{"formula": "hydroxylated m-ZrO2(-111) at a bridging OH coverage of 4.5 nm⁻²", "case": "Si atom (bonded to 2 H and 2 I, and to 2 O of the surface) of intact adsorbed SiH2I2, coverage 0.75 per nm²", "xc": "r2SCAN+rVV10", "remark": "at best metastable, as a reacted form is lower; a bond of the surface opens", "minimum bond distance r_min(Si–H) [angstrom]": 1.51, "distance from Si to its farthest bonded H neighbor [angstrom]": 1.56, "minimum bond distance r_min(Si–I) [angstrom]": 2.60, "distance from Si to its farthest bonded I neighbor [angstrom]": 2.80, "minimum adsorbate–substrate bond length d(Si–O) [angstrom]": 1.78, "length of the longest bond from silicon to surface oxygen [angstrom]": 1.79}
{"formula": "TiN(111), with a full layer of NH in the places of the next N", "case": "Si atom (in SiH2; bonded to 2 H, and to 2 N of the surface) of reacted SiH2I2 (split into SiH2 (on N) and 2 × I (with no bond to the surface)), coverage 1.08 per nm²", "xc": "r2SCAN+rVV10", "remark": "an idealized termination; other products may be lower", "minimum bond distance r_min(Si–H) [angstrom]": 1.47, "distance from Si to its farthest bonded H neighbor [angstrom]": 1.48, "adsorbate–surface Si–N bond length [angstrom]": 1.79, "height h above the top non-H atom of the adsorbate-free slab [angstrom]": 1.4}